Simulation summary

Calculations on Pd8Ge in I4/mmm with DFT-LDA yield a DOS within ~0.2 eV of E_F of 1.087 states/eV per atom.
Calculations on cubic ScLi4Sn in F-43m with DFT (r2SCAN) yield a DOS within ~0.2 eV of E_F of 0.819 states/eV per atom.
Calculations on orthorhombic Mo2IrAg2Pt3 in Pmm2 (uniaxial strain ε = -3% along [001]) with MS0 yield a DOS within ~0.2 eV of E_F of 0.869 states/eV per atom.
With DFT (r2SCAN), we obtain for Mg2ZrCrN4 in P2/m a DOS within ~0.2 eV of E_F of 0.235 states/eV per atom, a spin polarisation near the Fermi level of 98.23 % and a maximum spin magnetic moment on a single atom of 2.439 μB.
With DFT-LDA, we obtain for tetragonal Tl2NiH4 in I4/mmm a DOS within ~0.2 eV of E_F of 0.241 states/eV per atom.
With hybrid DFT (HSE06), we obtain for monoclinic Pt3Si ((100) biaxial strain, ε = -3%) a DOS within ~0.2 eV of E_F of 0.167 states/eV per atom, an elastic strain energy of 28.83 meV per atom and an average in-plane normal stress (+ tensile, − compressive) of -9.859 GPa.
Calculations on PuSe in Pm-3m with mBEEF yield a DOS within ~0.2 eV of E_F of 1.060 states/eV per atom, an average electron speed at the Fermi level of 1.287 10⁵ m/s, a spin polarisation near the Fermi level of 100 % and a maximum spin magnetic moment on a single atom of 5.776 μB.
Calculations on tetragonal Nb2Ti2BiSb in I4mm with DFT-LDA yield a DOS within ~0.2 eV of E_F of 0.736 states/eV per atom.
Calculations on hexagonal PtTi2Se2Te4 in P-6m2 with hybrid DFT (HSE06) yield a DOS within ~0.2 eV of E_F of 0.224 states/eV per atom.
With DFT (r2SCAN), we obtain for orthorhombic Nb8Mn in Fmmm (under 4 GPa) a DOS within ~0.2 eV of E_F of 1.081 states/eV per atom.
With vdW-DF3-opt1, we obtain for CrB-type ScSi in Cmcm a DOS within ~0.2 eV of E_F of 0.543 states/eV per atom and an average electron speed at the Fermi level of 4.120 10⁵ m/s.
Calculations on orthorhombic Ir5Ni in Amm2 (under 2 GPa) with DFT (r2SCAN) yield a DOS within ~0.2 eV of E_F of 1.300 states/eV per atom.
Calculations on monoclinic Ru7Ga3 in C2/m (lattice parameters set to Fe7Ga3 values) with r2SCAN+rVV10 yield a DOS within ~0.2 eV of E_F of 0.975 states/eV per atom.
With DFT (r2SCAN), we obtain for tetragonal MnIr4Al5 in P4/mmm (lattice parameters set to MnCo4Al5 values) a DOS within ~0.2 eV of E_F of 0.245 states/eV per atom, a spin polarisation near the Fermi level of -68.55 % and a maximum spin magnetic moment on a single atom of 1.390 μB.
Calculations on tetragonal Hf5Os4Co in P4/mmm ((001) biaxial strain, ε = -1.5%) with DFT (PBEsol) (remark: doubtful) yield a DOS within ~0.2 eV of E_F of 0.461 states/eV per atom and an elastic strain energy of 10.68 meV per atom.
With OFR2, we obtain for orthorhombic CeAuOS in Cmme (remark: doubtful: the run may have ended in a false, metastable or unconverged electronic or spin state) a DOS within ~0.2 eV of E_F of 1.080 states/eV per atom, a spin polarisation near the Fermi level of 86.37 % and a maximum spin magnetic moment on a single atom of 0.789 μB.
Calculations on orthorhombic Ta3Cr5 in Cmmm (uniaxial strain ε = -1.5% along [010]) with revTPSS yield a DOS within ~0.2 eV of E_F of 0.708 states/eV per atom.
Calculations on tetragonal Al4N2AsSb in P-4m2 (lattice parameters set to Ga4N2AsSb values) with DFT (r2SCAN) yield a DOS within ~0.2 eV of E_F of 0.202 states/eV per atom.
With DFT (r2SCAN), we obtain for tetragonal Ca2ScCu4Ge3 in P-4m2 a DOS within ~0.2 eV of E_F of 0.388 states/eV per atom.
Calculations on Hf2NiSi2 in C2/m with SOGGA11 yield a DOS within ~0.2 eV of E_F of 0.553 states/eV per atom.
With DFT (PBEsol), we obtain for monoclinic AgCuInTe3 in Cm a DOS within ~0.2 eV of E_F of 0.458 states/eV per atom.
Calculations on monoclinic ordered GeSSe0.5Te0.5 in Pm (+1.5% biaxial strain parallel to (100), zero out-of-plane strain) with HSE06+D3(BJ) yield a DOS within ~0.2 eV of E_F of 0.201 states/eV per atom.
With DFT-LDA, we obtain for tetragonal ordered Ba0.5Sr0.5MgSi in P4mm (-3.6% axial strain along [100] at fixed cross-section) a DOS within ~0.2 eV of E_F of 0.107 states/eV per atom, an elastic strain energy of 10.20 meV per atom and a uniaxial stress σ (positive in tension) of -3.622 GPa.
Calculations on orthorhombic ordered Hf2In0.5Al0.5 in Cmmm (lattice parameters set to Hf4InSn values) with DFT (PBEsol) yield a DOS within ~0.2 eV of E_F of 0.856 states/eV per atom.
With DFT (PBEsol), we obtain for hexagonal Co7Pd in P-6m2 a DOS within ~0.2 eV of E_F of 0.829 states/eV per atom, a spin polarisation near the Fermi level of -63.13 % and a maximum spin magnetic moment on a single atom of 1.648 μB.
Calculations on tetragonal Sc4RuCo in P4/mmm (+1.5% biaxial strain parallel to (001), zero out-of-plane strain) with DFT (r2SCAN) yield a DOS within ~0.2 eV of E_F of 0.388 states/eV per atom, a spin polarisation near the Fermi level of 59.40 % and a maximum spin magnetic moment on a single atom of 1.369 μB.
With HSEsol, we obtain for orthorhombic Zr2MoGe6 in C222 a DOS within ~0.2 eV of E_F of 0.210 states/eV per atom.
Calculations on TiBi in Pm-3m with DFT-LDA yield a DOS within ~0.2 eV of E_F of 1.317 states/eV per atom and an average electron speed at the Fermi level of 3.278 10⁵ m/s.
With PBEsol+SOC, we obtain for FeNiAl2 in P4/mmm a DOS within ~0.2 eV of E_F of 0.570 states/eV per atom.
With r2SCAN+D3(BJ), we obtain for MoSe2 in P21/m (-3.6% biaxial strain in the (001) plane) a DOS within ~0.2 eV of E_F of 0.231 states/eV per atom, an elastic strain energy of 38.39 meV per atom and an average in-plane normal stress (+ tensile, − compressive) of -8.154 GPa.
With DFT (PBEsol), we obtain for tetragonal MgAu5Ag2 in I4/mmm (+1.5% biaxial strain parallel to (100), zero out-of-plane strain) a DOS within ~0.2 eV of E_F of 0.288 states/eV per atom, an elastic strain energy of 6.488 meV per atom and an average in-plane normal stress (+ tensile, − compressive) of 4.031 GPa.
Calculations on Zr2B3 in Cmcm with vdW-DF2 yield a DOS within ~0.2 eV of E_F of 0.381 states/eV per atom.